DFT results

Formula, Symmetry, System, Functional, Result
Ba2O6PrSb, R-3, electrons in the conduction band, HSE06, maximum S²σ/τ at 300 K for abs(S) ≥ 100 μV/K 9.5 ×10¹⁰ W/(m K² s)
Hf2Pd, I4/mmm, -, r2SCAN, electrical resistivity at 300 K 17 micro-ohm cm